We ran r²SCAN on Hf2ZrAlN in Cmcm and found that its number of electrons in occupied 5d states per Hf atom is 2.9, its normalized first moment of the occupied Hf 5d projected density of states about E_F is -2.22 eV, its number of electrons in occupied 4d states per Zr atom is 2.9, its normalized first moment of the occupied Zr 4d projected density of states about E_F is -2.10 eV, its number of electrons in occupied 3p states per Al atom is 2.4 and its normalized first moment of the occupied Al 3p projected density of states about E_F is -2.29 eV.